Computed values

Q: What does DFT-r2SCAN give for orthorhombic Al5Ir2Ba (No. 71)?
A: The absorption of a small sphere in water (400 to 700 nm) is 25 μm²/μm³ and the absorption of a small sphere in water (700 to 1350 nm) is 6.8 μm²/μm³.

Q: What does DFT-r2SCAN give for monoclinic GaZn5Ir4 (No. 12)?
A: The absorption of a small sphere in water (400 to 700 nm) is 17 μm²/μm³ and the absorption of a small sphere in water (700 to 1350 nm) is 4.7 μm²/μm³.

Task: estimate the DFT-r2SCAN result for orthorhombic CuIrY (No. 74).
Answer: absorption of a small sphere in water (400 to 700 nm) 14 μm²/μm³ and absorption of a small sphere in water (700 to 1350 nm) 4.7 μm²/μm³

Task: estimate the DFT-r2SCAN result for hexagonal Zn3IrRh2Zr3 (No. 189).
Answer: absorption of a small sphere in water (400 to 700 nm) 13 μm²/μm³ and absorption of a small sphere in water (700 to 1350 nm) 5.6 μm²/μm³

Q: What does DFT-r2SCAN give for Rh2P (Fm-3m)?
A: The absorption of a small sphere in water (400 to 700 nm) is 20 μm²/μm³ and the absorption of a small sphere in water (700 to 1350 nm) is 7.5 μm²/μm³.

Task: estimate the DFT-r2SCAN result for tetragonal Ga2Cu4Sr (No. 140).
Answer: absorption of a small sphere in water (400 to 700 nm) 25 μm²/μm³ and absorption of a small sphere in water (700 to 1350 nm) 4.6 μm²/μm³

Task: estimate the DFT-r2SCAN result for rhombohedral Rh4LaSe8 (No. 166).
Answer: absorption of a small sphere in water (400 to 700 nm) 12 μm²/μm³ and absorption of a small sphere in water (700 to 1350 nm) 2.2 μm²/μm³

Q: What does DFT-r2SCAN give for tetragonal Au6CuMg (No. 123)?
A: The absorption of a small sphere in water (400 to 700 nm) is 27 μm²/μm³ and the absorption of a small sphere in water (700 to 1350 nm) is 1.4 μm²/μm³.

Task: estimate the DFT-r2SCAN result for cubic Ni7Fe (No. 225).
Answer: absorption of a small sphere in water (400 to 700 nm) 13 μm²/μm³ and absorption of a small sphere in water (700 to 1350 nm) 3.9 μm²/μm³

Q: What does DFT-r2SCAN give for Mg12ZnIn3 (P4/mmm)?
A: The absorption of a small sphere in water (400 to 700 nm) is 7.1 μm²/μm³ and the absorption of a small sphere in water (700 to 1350 nm) is 1.5 μm²/μm³.

Q: What does r²SCAN+U give for rhombohedral Cr4CaO8 (No. 166)?
A: The absorption of a small sphere in water (400 to 700 nm) is 1.8 μm²/μm³ and the absorption of a small sphere in water (700 to 1350 nm) is 7.4 μm²/μm³.

Q: What does DFT-r2SCAN give for tetragonal ZnAg2Mg3 (No. 123)?
A: The absorption of a small sphere in water (400 to 700 nm) is 8.0 μm²/μm³ and the absorption of a small sphere in water (700 to 1350 nm) is 2.6 μm²/μm³.